1. B5N2P2As (space group R3m, no. 160): DFT (r2SCAN) lowest optical phonon frequency at Γ (imaginary shown as negative) 134.4 cm-1
2. diniobium carbide (space group P-3m1, no. 164), -3.6% strain along [0001], no Poisson relaxation: CHGNet 0.3.0 (machine-learned potential) lowest optical phonon frequency at Γ (imaginary shown as negative) 82.52 cm-1
3. HfHgSe2 (space group P3m1): DFT (r2SCAN) lowest optical phonon frequency at Γ (imaginary shown as negative) 10.20 cm-1
4. CdSnS2 (space group C2/m), on the lattice of PbSnS2: DFT (PBEsol) lowest optical phonon frequency at Γ (imaginary shown as negative) -84.03 cm-1
5. SrMg2Bi2 (space group I4/mmm, no. 139), under biaxial strain of +2% in the (001) plane, other dimensions fixed: DFT (r2SCAN) lowest optical phonon frequency at Γ (imaginary shown as negative) 34.72 cm-1
6. In4N3P (space group P3m1): GFN1-xTB (tight binding) lowest optical phonon frequency at Γ (imaginary shown as negative) 34.95 cm-1
7. cubic MnZrF6 (space group Fm-3m), +1% biaxial strain in the (001) plane, other dimensions held: PBE0 lowest optical phonon frequency at Γ (imaginary shown as negative) 49.79 cm-1
8. CaLaNi (space group Cmcm, no. 63): DFT (PBEsol) lowest optical phonon frequency at Γ (imaginary shown as negative) 51.75 cm-1
9. La3In2Ga (space group P-3m1), +1.5% uniaxial strain along [11-20]: DFT (PBEsol) lowest optical phonon frequency at Γ (imaginary shown as negative) 58.85 cm-1
10. Cs2SrPbCl6 (space group Fm-3m, no. 225): PET-MAD-S 1.6+D3(BJ) (machine-learned potential) lowest optical phonon frequency at Γ (imaginary shown as negative) -81.29 cm-1
11. Cs2KCuF6 (space group Fm-3m, no. 225), under biaxial strain of -1.6% in the (111) plane: DFT (PBEsol) lowest optical phonon frequency at Γ (imaginary shown as negative) 61.71 cm-1
12. Al3BP3Sb (space group Amm2): DFT (PBEsol) lowest optical phonon frequency at Γ (imaginary shown as negative) 80.92 cm-1
13. beryllium sulfide (space group P42/mnm, no. 136): DFT (PBEsol) lowest optical phonon frequency at Γ (imaginary shown as negative) 67.37 cm-1, average lattice thermal conductivity at 300 K 71.57 W m-1 K-1, lattice thermal conductivity perpendicular to the c axis at 300 K 56.16 W m-1 K-1, lattice contribution to the c-axis thermal conductivity at 300 K 102.4 W m-1 K-1, average κ_L at 300 K (isotopically pure) 75.26 W m-1 K-1
14. ZrO (space group P4/nmm): DFT (PBEsol) lowest optical phonon frequency at Γ (imaginary shown as negative) 163.6 cm-1
15. NbW (space group Fd-3m), -3% uniaxial strain along [001], other dimensions held: hybrid DFT (HSE06) lowest optical phonon frequency at Γ (imaginary shown as negative) 182.0 cm-1
16. Pt2CuAl2 (space group P3m1, no. 156): EAM (force field) lowest optical phonon frequency at Γ (imaginary shown as negative) 50.08 cm-1
17. RbLi2TeF (space group P4/mmm): DFT (PBEsol) lowest optical phonon frequency at Γ (imaginary shown as negative) -253.5 cm-1
18. NiIn2SnBi (space group P3m1, no. 156): hybrid DFT (HSE06) lowest optical phonon frequency at Γ (imaginary shown as negative) 54.54 cm-1
19. CsHS (space group I4/m): DFT (r2SCAN) lowest optical phonon frequency at Γ (imaginary shown as negative) 35.34 cm-1, relative permittivity ε_r (electronic contribution, averaged over directions) 3.217, mean long-wavelength refractive index 1.794, refractive index difference n_e − n_o -0.029
20. Os3As2 (space group P-3m1, no. 164), sheared by +3% between the [0001] and [11-20] axes: hybrid DFT (HSE06) lowest optical phonon frequency at Γ (imaginary shown as negative) 82.52 cm-1
21. Rb2CaCd2O4 (space group C2/m, no. 12): DFT (LDA) lowest optical phonon frequency at Γ (imaginary shown as negative) 73.74 cm-1
22. ScZrRuIr (space group F-43m, no. 216): DFT (PBEsol) lowest optical phonon frequency at Γ (imaginary shown as negative) 163.4 cm-1
23. Cd2Zr3O8 (space group C2/m, no. 12), -2.4% [001] uniaxial strain: DFT (PBEsol) lowest optical phonon frequency at Γ (imaginary shown as negative) 85.58 cm-1, relative permittivity ε_r (electronic contribution, averaged over directions) 4.566, mean long-wavelength refractive index 2.137
24. Sn3CuO4 (space group Amm2, no. 38): r2SCAN+rVV10 lowest optical phonon frequency at Γ (imaginary shown as negative) 72.44 cm-1
25. GaAl2Sb3 (space group I-4m2, no. 119), under 0.5 GPa pressure: PET-OMat-S (machine-learned potential) lowest optical phonon frequency at Γ (imaginary shown as negative) 59.15 cm-1, average lattice thermal conductivity at 300 K 29.83 W m-1 K-1, lattice thermal conductivity perpendicular to the c axis at 300 K 32.19 W m-1 K-1, average κ_L at 300 K (isotopically pure) 30.31 W m-1 K-1
26. KClF6 (space group R-3, no. 148), +2.25% strain along [11-20], no Poisson relaxation: DFT (PBEsol) lowest optical phonon frequency at Γ (imaginary shown as negative) 31.02 cm-1, relative permittivity ε_r (electronic contribution, averaged over directions) 2.409, mean long-wavelength refractive index 1.552
27. Cd5Se3Te2 (space group Imm2, no. 44), under biaxial strain of -1.6% in the (010) plane: PET-OMAD-S+D3(BJ) (machine-learned potential) lowest optical phonon frequency at Γ (imaginary shown as negative) 26.18 cm-1
28. ZrPd2Zn3 (space group P4mm): DFT (PBEsol) lowest optical phonon frequency at Γ (imaginary shown as negative) 83.89 cm-1
29. Lu7InO12 (space group Pm, no. 6), constrained to the Sc7InO12 lattice: DFT (r2SCAN) lowest optical phonon frequency at Γ (imaginary shown as negative) 69.88 cm-1, relative permittivity ε_r (electronic contribution, averaged over directions) 4.710, mean long-wavelength refractive index 2.170
30. Na2TiCrSe4 (space group P2/m, no. 10): MACE-MPA-0 (machine-learned potential) lowest optical phonon frequency at Γ (imaginary shown as negative) 46.06 cm-1
31. Ba2IrZnO6 (space group Fm-3m), at 3 GPa: DFT (r2SCAN) (remark: not the ground state) lowest optical phonon frequency at Γ (imaginary shown as negative) 125.3 cm-1
32. 3R-silver indium oxide, +1.2% [1-100] uniaxial strain: PET-OMat-S (machine-learned potential) lowest optical phonon frequency at Γ (imaginary shown as negative) 78.63 cm-1